{"formula": "BaIr2P2", "sg": "I4/mmm", "case": "neutral Ir-on-P antisite, 25-atom cell, from the pure elements", "xc": "PET-MAD-S 1.6 (machine-learned potential)", "energy of formation [eV]": 1.83}
{"formula": "B3 ZnO", "case": "neutral V_{Zn} defect, 32-atom cell, O-rich", "xc": "MACE-MPA-0 (machine-learned potential)", "energy of formation [eV]": 1.38}
{"formula": "reidite (ZrSiO4)", "case": "neutral V_{Zr} defect, 24-atom cell, from the pure elements", "xc": "DFT-PBEsol", "remark": "doubtful: it includes the strain energy of another functional's geometry", "energy of formation [eV]": 16.91}
{"formula": "Ba4FeNiO8", "sg": "Pc", "case": "neutral V_{O} defect (site 8 of 8), 28-atom cell, from the pure elements", "xc": "DFT-PBE", "energy of formation [eV]": 1.41}
{"formula": "InGa2PSb2", "sg": "P3m1", "case": "neutral Ga_{Sb} defect (next to 3 Ga and 1 In), 24-atom cell, from the pure elements", "xc": "PET-MAD-S 1.6 (machine-learned potential)", "energy of formation [eV]": 1.08}
{"formula": "TaW2Mo2C5", "sg": "P3m1", "case": "neutral H_{i} defect, 40-atom cell, from the pure elements", "xc": "DFT-r2SCAN", "energy of formation [eV]": -0.08}
{"formula": "TiWN", "sg": "P3m1", "case": "neutral V_{Ti} defect, 27-atom cell, from the pure elements", "xc": "DFT-PBEsol", "energy of formation [eV]": 3.47}
{"formula": "NbSi3C4", "sg": "P3m1", "case": "neutral C vacancy (site 2 of 4), 32-atom cell, from the pure elements", "xc": "DFT-PBEsol", "energy of formation [eV]": 2.25}